First-principles data

With r2SCAN, we obtain for TaP in Fdd2 an ω_max(Γ) of the simulation cell of 412.2 1/cm.
Calculations on defect chalcopyrite CdGa2Se4 in I-4 with PBEsol yield an ω_max(Γ) of the simulation cell of 253.4 1/cm.
With PBEsol, we obtain for a sheet of TaS2 an ω_max(Γ) of the simulation cell of 393.3 1/cm.
Calculations on a 2D form of GaN with PET-OMat-S (machine-learned potential) yield an ω_max(Γ) of the simulation cell of 795.9 1/cm.
Calculations on In6AlBN2P6 in Imm2 with PBE yield an ω_max(Γ) of the simulation cell of 606.1 1/cm and an In3AlNP3–In3BNP3 mixing energy (Amm2 endmembers as reference) of 2.746 meV per atom.
Calculations on KNaBi8O12I2 in Immm with PBE yield an ω_max(Γ) of the simulation cell of 641.9 1/cm.
With PBE+D3, we obtain for a sheet of InBr3 an ω_max(Γ) of the simulation cell of 218.2 1/cm.
With PBEsol, we obtain for rocksalt CsH in Fm-3m an ω_max(Γ) of the simulation cell of 488.9 1/cm.